First-principles data

## SiC3 (Pnnm)
r2SCAN+rVV10 results
variation of reflectance R with polarisation at 1064 nm: 71 points

## Mg3Zr4N7 (magnesium zirconium nitride) (I4/mmm), wavelength: 1064, thickness: 10
GGA-PBEsol results
variation of reflectance R with polarisation at 1064 nm: 66 points

## Y4ZrN5 (yttrium zirconium nitride) (I4/m)
r2SCAN+rVV10 results
variation of reflectance R with polarisation at 1064 nm: 3 points

## Li2Ca2N (R-3m)
r2SCAN+rVV10 results
variation of reflectance R with polarisation at 1064 nm: 36 points

## CuSmAsO (P4/nmm)
r2SCAN+rVV10 results
variation of reflectance R with polarisation at 1064 nm: 71 points

## K3C4S (R-3m)
r2SCAN+rVV10 results
variation of reflectance R with polarisation at 1064 nm: 79 points